Calculations on HgO₅Ti₂ [P-1, no. 2] with QSGW yield a theoretical VBM–CBM gap of 5.29 eV.

With r2SCANh, we obtain for LiSr2Al(CN2)4 [I-42m] a magnetic moment per atom of 0.00 μB/atom.

Calculations on Si₄TaW [P4/mmm, no. 123] (gap: HSE06, wavelength: 365, period: 100, width: 30, height: 150) with an index that was given by hand (remark: with an index that was given by hand) yield an extinction ratio of the wire grid at 365 nm of 66.0 dB, a wire-grid transmission for the passed polarisation at 365 nm of 58 %, a real part of the film's complex refractive index at 365 nm of 3.97 and a k_film(365 nm) of 2.48.

With r²SCAN, we obtain for AlO₃Sc [Pbcn, no. 60] a density of 3.29 g/cm^3, a signed distance to the hull of all other phases (positive above) of 48 meV per atom and a cohesion energy of 6.76 eV atom⁻¹. When AlO3Sc (perovskite, Pnma) is measured, the density is 4.28 g/cm³.

With Meep, on PBEsol with the gap of HSE06, we obtain for Li₂O₂Pd [Immm, no. 71] (gap: HSE06, wavelength: 193, period: 100, width: 30, height: 150) an extinction ratio of the wire grid at 193 nm of 31.9 dB and a wire-grid transmission for the passed polarisation at 193 nm of 24 %.

With r²SCAN, we obtain for LiScF4 [I41/a] (temperature: 300) a lattice thermal conductivity along the most conductive direction at room temperature (BTE, r2SCAN) of 5.25 W/m·K, an isotopically pure average lattice thermal conductivity at room temperature (r2SCAN, BTE) of 5.13 W/m·K, a four-phonon scattering fraction for heat-carrying modes at room temperature from the Boltzmann transport equation with r2SCAN of 7.1 %, a r2SCAN BTE mean free path Λ50 at 50% thermal conductivity accumulation at room temperature of 11.0 nm, a κph,a (300 K, r2SCAN BTE) of 5.04 W/m·K and a lattice thermal conductivity along the b axis at room temperature (BTE, r2SCAN) of 5.04 W/m·K.

Calculations on Rb3K3BaHfNb6O21 [R3] with r²SCAN yield a theoretical smallest valence-to-conduction band separation at the same k-point of 2.88 eV.

With r²SCAN, we obtain for Ag₃IO₆ (110) [C2/m, no. 12] a surface energy of 0.51 J/m2.

Calculations on Co₂Fe₈Ga [C2/m, no. 12] with r²SCAN yield a formation energy of -0.09 eV atom⁻¹.

With r²SCAN, we obtain for MgO₃Pt [P2₁/c, no. 14] a κph,a (300 K, r2SCAN BTE) of 19.84 W/m·K, a lattice thermal conductivity along the b axis at room temperature (BTE, r2SCAN) of 15.18 W/m·K, a c-axis phonon thermal conductivity κph at room temperature (Boltzmann transport equation, r²SCAN meta-GGA) of 13.11 W/m·K, a r2SCAN BTE mean free path Λ50 at 50% thermal conductivity accumulation at room temperature of 83.7 nm, an isotopically pure average lattice thermal conductivity at room temperature (r2SCAN, BTE) of 16.18 W/m·K and a four-phonon scattering fraction for heat-carrying modes at room temperature from the Boltzmann transport equation with r2SCAN of 3.4 %.

Calculations on A15 BiNb₃ with GGA-PBEsol yield a bulk modulus of 174 GPa.

With HSE, we obtain for B₃GdO₆ [P-1, no. 2] a theoretical VBM–CBM gap of 7.46 eV.

With phonons alone in r2SCAN, at 300 K, we obtain for Mg₄PdRh [F-43m, no. 216] a r2SCAN electron mean free path at room temperature, including any spin-orbit correction of 20.8 nm and a phonon-limited electrical resistivity at room temperature (r2SCAN, including any spin-orbit correction) of 15.83 uOhm cm.

Calculations on CaV4O9 [P4/n] (temperature: 300) with Boltzmann equation in r2SCAN+U yield a mean phonon Γ/ω (r2SCAN+U, 300 K) of 1.1 % and a relative contribution of phonon coherences to the lattice thermal conductivity at room temperature (BTE, r2SCAN+U) of 5.55 %.

Calculations on Th2CdP2O2 [P-4m2] with HSE yield a theoretical smallest valence-to-conduction band separation at the same k-point of 0.97 eV.

With r2SCAN with the coupling to phonons, we obtain for Zr5TiN6 [C2/m] an electronic specific heat coefficient γ calculated with r2SCAN of 19.08 mJ/(mol K²).